self-trapped holes (a peroxide at charge +2) in amorphous InGaZnO4 (cooled at 3 K/ps), on atoms within a few Å of an O site at the top of the valence band, originally bonded to Ga at 1.80 Å, Zn at 1.91 Å, Zn at 1.98 Å
functional: hybrid DFT (HSE06)
remark: a learned potential made the glass; not checked against measurements, and a related check on crystals missed; one site in one model
(2+/0) thermodynamic transition level below the conduction band edge: 1.87 eV
(2+/0) thermodynamic transition level above the valence band edge: 0.77 eV

InP(110) slab with 6.1 HF per nm² adsorbed on its originally bare surface, A = 1.47 nm² per surface cell
functional: r2SCAN+rVV10
remark: from a provisional projection
ICOHP_avg,before of retained In–P back bonds for surface In that ends up bonded to 2 added F: -4.89 eV
final-state average ICOHP of the unbroken back bonds to P of surface In atoms having 2 added F neighbors: -4.23 eV

Nb_Al point defect in a-Al2O3 sandwiched by Mo(110) contacts, 2.4 Å from the outer electrode plane, interface 1, nearest neighbours 4 O, 8.9×10¹³ per cm²
functional: LAK
remark: one site in one model; includes another atom's leaving its site
number of electrons transferred from the defect to the electrode (Bader): 0.34
net atomic charge of Nb from Bader analysis: 2.06 e

a-In–Ga–Zn–O with cation ratio In:Ga:Zn = 3:1:2, O atom (bonded to 4 In; 3.05 Å from the defect) at interstitial H (charge -1; as a hydroxyl; nearest metals In at 2.3 Å, In at 2.4 Å, In at 2.4 Å, In at 2.8 Å and In at 2.9 Å)
functional: DFT (r2SCAN)
remark: not checked against measurements; a learned potential made the glass; it may ionize in a larger cell; metals trap two of the electrons, and in HSE06 such forms are almost never as stable as charge +1; without the cell's charged background, about 0.2 eV higher per unit of positive charge; with the core hole its sign may differ
O 1s binding energy shift in the initial-state approximation, relative to the O mean in the pristine film: 0.44 eV
initial-state O 1s core-level shift (CLS) from the same atom's binding energy in the pristine structure: 0.08 eV

(101)-oriented α-cristobalite SiO2 with a single-silanol surface concentration of 4.9 × 10¹⁴ cm⁻², C atom (in C4H11O3Si; bonded to 3 H and C; one of 2 alike) of the adsorbed product of the step O-Si(OEt)3* + H2O → O-Si(OH)(OEt)2* + EtOH (earlier: Si(OEt)4 binds at O-H and loses OEt as EtOH), adsorbate coverage of 0.61 per nm²
functional: PBEsol ΔSCF on r2SCAN+rVV10 geometries
remark: not checked against measurements; the product may have lower forms
core-level C 1s binding-energy shift (relative to C bonded to 3 H and C in gaseous Si(OEt)4): -0.26 eV

O out-diffusion at the Al/Ir-terminated IrAl(110) surface, 2.0 O atoms/nm², from the lowest-energy site at a depth of 2.15–4.3 Å to the lowest-energy site within 2.15 Å below the surface
functional: RPBE on rescaled rev-vdW-DF2 geometries
remark: not checked against measurements; a whole plane shifted sideways, so it may depend on the slab's size
overall ΔE‡ (no ZPE correction): 0.58 eV

gas-phase reaction Hf(vinyl)Cl3 → HfHCl3 + C2H2
functional: transition-state theory on ωB97M-V//PBE0-D3(BJ)
remark: not checked against measurements; the saddle lies below the separated products
common logarithm of the unimolecular rate coefficient in the high-pressure limit (s⁻¹), 200 °C: -6.2
common logarithm of the unimolecular rate coefficient in the high-pressure limit (s⁻¹), 300 °C: -2.8
common logarithm of the unimolecular rate coefficient in the high-pressure limit (s⁻¹), 400 °C: -0.4

bare Ru(0001), reaction Ru(EtCp)2 → C14H17Ru* + H* (by C-H scission; Ru(EtCp)2 = bis(ethylcyclopentadienyl)ruthenium) at a full inhibitor layer of diethyl disulfide (bound by Et2S2 → 2 C2H5S*; 2.5 per nm²), 1.57 nm² cell
functional: rev-vdW-DF2//r2SCAN+rVV10
remark: not checked against measurements; the inhibitors move aside, over an unknown barrier
reaction energy with the products still adsorbed, referenced to the separated reactants: 0.11 eV

dissociative electron capture by Ag(O2CH) to form Ag + O2CH⁻ in the gas phase
functional: ωB97M-V//ωB97X-D3(BJ)
remark: not checked against measurements
0 K thermochemical threshold energy: -0.21 eV

diamond cubic Si (Fd-3m), Zn–Ga defect pair (Zn_{Si}–Ga_{Si}), Q = 0, S = 1/2, point group ~Cs
functional: hybrid DFT (HSE06)
remark: probably depends on the cell's size
total spin-up minus spin-down population of the Ga atoms: 0.01 electrons
total spin-up minus spin-down population of the Si atoms: 0.89 electrons
total spin-up minus spin-down population of the Zn atoms: 0.10 electrons

Si on W's site in free-standing monolayer 2H-WSe2
functional: dielectric-dependent range-separated hybrid r2SCAN
remark: such values missed their lab check
(1-/2-) thermodynamic transition level above the valence band edge: 2.31 eV
(1-/2-) thermodynamic transition level below the conduction band edge: 0.27 eV
(-1/-2) charge transition level relative to the vacuum level: -3.46 eV

substrate-free HfO2 film 8 cation layers thick, cut parallel to the (-101) plane of the monoclinic P21/c crystal, NH3 adsorbed on both faces, 1 per 35 Å² on each
functional: r2SCAN+rVV10
remark: not checked against measurements; sensitive to the arrangement of H
avg. bond length (cation layer no. 1 from the higher-vacuum-level surface): 2.094 angstrom
avg. bond length (cation layer no. 2 from the higher-vacuum-level surface): 2.125 angstrom
avg. bond length (cation layer no. 3 from the higher-vacuum-level surface): 2.126 angstrom
avg. bond length (cation layer no. 4 from the higher-vacuum-level surface): 2.125 angstrom
avg. bond length (cation layer no. 5 from the higher-vacuum-level surface): 2.126 angstrom
avg. bond length (cation layer no. 6 from the higher-vacuum-level surface): 2.127 angstrom